First-principles data

Cs3LiSn4 (Cmcm)
functional: DFT (r2SCAN)
ρ: 3.99 g/cm3
energy relative to competing phases: 25 meV per atom
cohesive energy of the solid: 2.48 eV/atom

monoclinic CuPSe₄ (C2/c, monoclinic), gap: HSE06, wavelength: 589, thickness: 500
functional: an independent-particle absorption spectrum (r2SCAN, shifted to HSE06's gap)
computed absorption onset relative to the band gap: 0.08 eV
polarization anisotropy of the absorption onset: 0.10 eV
abs. coeff. (589 nm): 30.43 per μm
maximum theoretical power conversion efficiency (PCE) of a solar absorber layer 500 nm thick: 30.2 %
index of refraction at 589 nm: 3.49
Δn(589 nm): 2.074

hexagonal lithium dysprosium sulfide LiDyS₂ (P6₃mc, hexagonal)
functional: vdW-DF3-opt2
remark: 4f moments left out
magnetization M: 0.0 Bohr magnetons per atom

tetragonal barium magnesium mercury arsenide BaMgHgAs₂ (I4̄m2, tetragonal)
functional: r2SCAN+rVV10
ρ: 6.65 g/cm3
energy relative to competing phases: 38 meV per atom
cohesive energy of the solid: 3.02 eV/atom